CuGdO2 (No. 194), 3 GPa by PET-OMat-S (machine-learned potential) (remark: without LO-TO splitting) => highest zone-center phonon 720 cm⁻¹
TiP2O6F2 (No. 164), +1.5% (0001) biaxial strain, out-of-plane dimension fixed by HSE06+D3 (remark: without LO-TO splitting) => highest zone-center phonon 1160 cm⁻¹